Simulation summary

C2 Sb1 Sn1 Zr4 (space group P-6m2, #187) by r2SCAN meta-GGA → lattice constant a 3.418 Å, lattice constant c 14.28 Å
open-framework Si (Si24) (space group Cmcm), F substituting for Si (site 2 of 3), 1 in 36 by r2SCAN meta-GGA → lattice constant a 3.813 Å, lattice constant b 10.54 Å, lattice constant c 12.78 Å, mean distance from the doped site to its 4 nearest neighbours 2.695 Å, change in volume per atom -1.473 %